[r²SCAN+rVV10] zinc blende AlN co-doped with 2.08% Li and 4.17% Hf on the cation sites, zero stress, one Al45Hf2LiN48 special quasirandom structure (SQS): effective coordination number of Al = 4.0, mean bond length of Al = 1.892 Å, effective coordination number of Li = 4.0, mean bond length of Li = 2.041 Å, effective coordination number of Hf = 4.0, mean bond length of Hf = 2.025 Å
[r²SCAN+rVV10] layered hexagonal (held flat) Al0.75Sc0.25N with Si on 6.25% of the cation sites and compensating vacancies on 2.08% of the cation sites, clamped to the wurtzite phase's (0001) plane at -3% biaxial strain, one quasi-random Al32Sc12Si3N48 cell: effective coordination number of Al = 3.2, mean bond length of Al = 1.786 Å, effective coordination number of Sc = 3.9, mean bond length of Sc = 1.991 Å, effective coordination number of Si = 3.3, mean bond length of Si = 1.657 Å
[r²SCAN+rVV10] antipolar orthorhombic Pbca ZrO2 with cation fractions of 6.25% aluminum and 3.12% tungsten, zero stress, one Zr29Al2WO64 special quasirandom structure (SQS): effective coordination number of Al = 5.3, mean bond length of Al = 1.960 Å, effective coordination number of Zr = 6.8, mean bond length of Zr = 2.145 Å, effective coordination number of W = 6.4, mean bond length of W = 1.969 Å
[r²SCAN+rVV10] layered hexagonal (held flat) Al0.75Sc0.25N with Hf on 6.25% of the cation sites and compensating vacancies on 2.08% of the cation sites, clamped to the wurtzite phase's (0001) plane at -2% biaxial strain, one quasi-random Al32Sc12Hf3N48 cell: effective coordination number of Al = 3.3, mean bond length of Al = 1.815 Å, effective coordination number of Sc = 4.1, mean bond length of Sc = 2.020 Å, effective coordination number of Hf = 4.4, mean bond length of Hf = 2.015 Å
[r²SCAN+rVV10] zinc blende AlN co-doped with 25% Mg and 12.5% V on the cation sites, zero stress, one Al30Mg12V6N48 special quasirandom structure (SQS): effective coordination number of Al = 3.8, mean bond length of Al = 1.889 Å, effective coordination number of V = 3.8, mean bond length of V = 1.813 Å, effective coordination number of Mg = 3.9, mean bond length of Mg = 2.051 Å